r2SCAN predicts that a (100)-oriented surface of Heusler MnCo2Si (Fm-3m, No. 225) (terminated by MnSi over 2 Co and, on the other side, terminated by 2 Co over MnSi) has an average surface formation energy of 2.63 J/m2 and an isotropic part of the mean tensile surface stress of 3.1 N/m.